Computed values

Formula, Space group, Theory, Remark, Result
ordered Cd0.75Hg0.25S0.5Te0.5, #160, DFT-r2SCAN, "doubtful: differences from other cells or methods may come from unequal k-meshes, smearings or other settings", elastic constant C44 12.15 GPa
Ca2Ir3Sn, R-3m, MACE-MPA-0 (machine-learned potential), -, elastic constant C44 43.86 GPa; ν (Hill average) 0.340; isotropic aggregate VP 4.174 km/s; transverse acoustic velocity vT in polycrystalline form 2.055 km/s; Debye temperature from elastic wave velocities 255.8 K
Al5Cu2Ti, #139, MACE-MPA-0 (machine-learned potential), -, elastic constant C44 72.45 GPa; ν (Hill average) 0.279; isotropic aggregate VP 6.737 km/s; transverse acoustic velocity vT in polycrystalline form 3.729 km/s; Debye temperature from elastic wave velocities 509.0 K
B2Al3P5, R3m, PET-OMat-S (machine-learned potential), -, elastic constant C44 52.54 GPa; ν (Hill average) 0.251; Vickers hardness HV from an empirical formula 8.989 GPa; isotropic aggregate VP 8.476 km/s; transverse acoustic velocity vT in polycrystalline form 4.887 km/s; Debye temperature from elastic wave velocities 626.4 K
Fe2Pd7, P-31m, EAM (force field), -, elastic constant C44 48.05 GPa; ν (Hill average) 0.370; isotropic aggregate VP 4.884 km/s; transverse acoustic velocity vT in polycrystalline form 2.219 km/s; Debye temperature from elastic wave velocities 308.4 K
SnRhZrLi, #216, DFT (LDA), -, elastic constant C44 98.60 GPa; ν (Hill average) 0.282; isotropic aggregate VP 5.443 km/s; transverse acoustic velocity vT in polycrystalline form 2.998 km/s; Debye temperature from elastic wave velocities 395.2 K
NiPt2Co3Mn2, #119, PET-OMat-S (machine-learned potential), -, elastic constant C44 209.2 GPa; ν (Hill average) 0.233; isotropic aggregate VP 5.734 km/s; transverse acoustic velocity vT in polycrystalline form 3.384 km/s; Debye temperature from elastic wave velocities 492.7 K
Cs2N3Br, P4/mbm, SevenNet-0 (machine-learned potential), -, elastic constant C44 4.30 GPa; ν (Hill average) 0.264; isotropic aggregate VP 2.313 km/s; transverse acoustic velocity vT in polycrystalline form 1.310 km/s; Debye temperature from elastic wave velocities 140.1 K
Ag4Ni5, #139, PET-OMat-S (machine-learned potential), -, elastic constant C44 66.99 GPa; ν (Hill average) 0.343; isotropic aggregate VP 4.433 km/s; transverse acoustic velocity vT in polycrystalline form 2.166 km/s; Debye temperature from elastic wave velocities 301.9 K
NbRu8, I4/mmm, PET-MAD-S 1.6 (machine-learned potential), -, elastic constant C44 163.6 GPa; ν (Hill average) 0.307; isotropic aggregate VP 5.769 km/s; transverse acoustic velocity vT in polycrystalline form 3.043 km/s; Debye temperature from elastic wave velocities 419.6 K
PdSrSb3, #107, PET-OMat-S (machine-learned potential), -, elastic constant C44 11.43 GPa; ν (Hill average) 0.394; isotropic aggregate VP 3.379 km/s; transverse acoustic velocity vT in polycrystalline form 1.413 km/s; Debye temperature from elastic wave velocities 157.1 K
Nb6Ta, #139, GFN1-xTB (tight binding), -, elastic constant C44 47.66 GPa; ν (Hill average) 0.330; isotropic aggregate VP 4.222 km/s; transverse acoustic velocity vT in polycrystalline form 2.125 km/s; Debye temperature from elastic wave velocities 266.8 K